Simulation summary

rhombohedral ordered In₀.₅Ga₀.₅AlO₃ in R3, N_O (site 1 of 2), 8.33% N doping
functional: PBE+D3(BJ)
net μ_spin per cell: 1 μB
largest atomic spin magnetic moment: 0.620 μB

monoclinic AlTaO₄ (aluminum tantalate) in P2/c, Mo_Ta, 1 in every 4 substituted
functional: revTPSS
net μ_spin per cell: 1 μB
largest atomic spin magnetic moment: 0.787 μB

trigonal ordered YSc₁.₅Al₀.₅N₃ in P3m1, neutral V_Y (site 2 of 2), 36-atom supercell
functional: PBEsol
remark: doubtful: the moment doesn't fit the electron count, so bands are partly filled on this k-mesh
net μ_spin per cell: 1.8 μB
largest atomic spin magnetic moment: 0.240 μB

Bi2O2S in I4/mmm, N substituting for O, 1 in 10
functional: PBEsol
net μ_spin per cell: 0.999 μB
largest atomic spin magnetic moment: 0.127 μB

tetragonal ordered Sn₀.₅Ge₀.₅O₂ in P4̄2₁m, vanadium incorporated on the Sn sublattice, 12.5% V doping
functional: PBE+U
net μ_spin per cell: 1.001 μB
largest atomic spin magnetic moment: 1.026 μB

trigonal ordered W₀.₅Mo₀.₅SeTe in P3m1, neutral V_Te (next to 3 Mo), 24-atom supercell
functional: r2SCAN+rVV10
remark: doubtful
net μ_spin per cell: 0.122 μB
largest atomic spin magnetic moment: 0.050 μB

Ga3Al3As5Sb in P3m1, Ge substituting for Ga (site 3 of 3), 11.1% Ge
functional: PBE
remark: doubtful
net μ_spin per cell: 0.367 μB
largest atomic spin magnetic moment: 0.037 μB

monoclinic ordered Mg₀.₂₅Zn₀.₇₅O in Pm, Ni_Zn (site 2 of 6), 1 in every 12 substituted
functional: r2SCAN+rVV10
net μ_spin per cell: 2 μB
largest atomic spin magnetic moment: 1.669 μB

tetragonal MnO₂ (manganese dioxide) in P4₂nm, P_O, 1 in every 24 substituted
functional: PBE
net μ_spin per cell: 3 μB
largest atomic spin magnetic moment: 2.898 μB

rhombohedral Bi2 O6 Pb1 Ti1 in R3, neutral Liᵢ, 30-atom supercell
functional: PBE
net μ_spin per cell: 0.999 μB
largest atomic spin magnetic moment: 0.117 μB

orthorhombic ordered Ge₀.₅Si₀.₅O₂ in Cmmm, N_O (next to 1 Ge and 2 Si), 1 in every 16 substituted
functional: PBE+D3(BJ)
remark: doubtful
net μ_spin per cell: 1 μB
largest atomic spin magnetic moment: 0.918 μB

m-hafnium oxide, N_O (3-fold site), 12.5% N doping
functional: PBEsol
net μ_spin per cell: 1 μB

M'-yttrium tantalate in P2/c, neutral Taᵢ, 24-atom supercell
functional: r²SCAN
net μ_spin per cell: 1 μB
largest atomic spin magnetic moment: 0.338 μB

wurtzite CdTe in P63mc, neutral Cd vacancy, 36-atom cell
functional: AM05
remark: doubtful
net μ_spin per cell: 0.424 μB
largest atomic spin magnetic moment: 0.062 μB

orthorhombic KNbO₃ (potassium niobate) in Amm2, W_Nb, biaxial ε∥ = -1% on (100), 25% W
functional: PBEsol
remark: doubtful
net μ_spin per cell: 0.246 μB
largest atomic spin magnetic moment: 0.067 μB

HfTi3O8 in P2/m, Ta substituting for Ti (site 1 of 2), 1 in 6
functional: PBEsol
remark: doubtful: the moment doesn't fit the electron count, so bands are partly filled on this k-mesh
net μ_spin per cell: 0.587 μB
largest atomic spin magnetic moment: 0.146 μB

rhombohedral ordered Al₀.₅In₀.₅N in R3m, C_N (next to 3 Al and 1 In), 25% C doping
functional: PBEsol
remark: doubtful
net μ_spin per cell: 0.162 μB
largest atomic spin magnetic moment: 0.090 μB

orthorhombic Ge1 Li4 O1 S3 in Cmc2₁, Ga_Ge, 1 in every 4 substituted
functional: RPBE+D3
remark: doubtful
net μ_spin per cell: 0.000 μB
largest atomic spin magnetic moment: 0.000 μB

SnGe3Si2N8 in Imm2, B substituting for Si, 1 in 4
functional: PW91
net μ_spin per cell: 0.998 μB

cubic barium fluoride, Y_Ba, 1 in every 8 substituted
functional: LDA
remark: doubtful
net μ_spin per cell: 0.106 μB
largest atomic spin magnetic moment: 0.002 μB

hexagonal ordered W₀.₂₅Mo₀.₇₅Se₂ in P6̄m2, In_Mo (site 1 of 2), 1 in every 9 substituted
functional: PBEsol
remark: doubtful
net μ_spin per cell: 0.000 μB
largest atomic spin magnetic moment: 0.000 μB

cubic Cu2 Ni1 in Fm3̄m, Al_Ni, 1 in every 8 substituted
functional: PBEsol
net μ_spin per cell: 0.947 μB
largest atomic spin magnetic moment: 0.094 μB

trigonal Al1 B1 N2 in P3m1, neutral V_B (site 2 of 2), -2% biaxial epitaxial strain on (0001) (ordered-phase indexing), 32-atom simulation cell
functional: PBE
net μ_spin per cell: 1 μB
largest atomic spin magnetic moment: 0.185 μB

rhombohedral N3 Nb1 Ta2 in R32, neutral V_Ta, 24-atom supercell
functional: LDA
remark: doubtful
net μ_spin per cell: 0.229 μB
largest atomic spin magnetic moment: 0.015 μB